Simulation summary

bare monoclinic HfO2(-111), reaction SiH2(NEt2)2 → SiH2(NEt2)* + NEt2* (dissociative adsorption), 1.31 nm² cell
functional: r²SCAN+rVV10
Bader charge of the reacting Hf atom at the transition state: 2.71 e
Bader charge of the reacting O atom at the transition state: -1.54 e
Bader charge of the reacting Si atom at the transition state: 3.03 e
Bader charge of the reacting N atom at the transition state: -1.24 e